crystal  symmetry  case  theory  remark  ²⁹Si isotropic hyperfine coupling constant [MHz]  anisotropic ²⁹Si hyperfine constant b (A∥ = a + 2b) [MHz]
4H-SiC  P6$_{3}$mc, No. 186  Sc-on-Si substitution adjacent to a vanadium-on-Si substitution, 4H polytype, charge -1, spin 1/2, on the quasi-cubic site of Si and the quasi-cubic site of Si, about C1 symmetry, nucleus: Si with 4 C at 1.82 to 1.89 Å, 3.14 Å from the atom with the most spin  r2SCAN on HSE06 geometries  the isotropic part lacks core polarization  -38.5  -2.27